When ordered LiAlSe0.5S1.5 in Pc is calculated with HSE06, the calculated E_gap is 5.0 eV.

We ran HSE06 on Mg2NCl in R-3m and found that its calculated E_gap is 3.3 eV.

When Mg3P2Te in P6_322 is calculated with r²SCANh, the calculated E_gap is 1.3 eV.

When HgPtSc in F-43m is calculated with r2SCAN, the calculated E_gap is 0.0 eV.

We ran HSE06 on RbCsSe in P4_1 and found that its calculated E_gap is 2.2 eV.

We ran DD-r²SCANH with spin-orbit coupling on Cs2PoF6 in P31c and found that its calculated E_gap is 7.9 eV.

We ran r²SCAN+U on Ni2BiBP2O10 in P2_1/m and found that its calculated E_gap is 4.1 eV.

We ran HSE06 on Bi4Te2O9Br2 in P4mm and found that its calculated E_gap is 3.0 eV.

We ran HSE06+D3 on CdI2-type magnesium iodide and found that its calculated E_gap is 4.4 eV.

We ran r²SCAN+rVV10 on IrO2H in Pnnm and found that its calculated E_gap is 1.8 eV.

When Cs2ThF6 in Fm-3m is calculated with DD-r²SCANH with spin-orbit coupling, the calculated E_gap is 11.5 eV.

We ran HSE06 on Hf2BiNaO6 in C2/m and found that its calculated E_gap is 4.3 eV.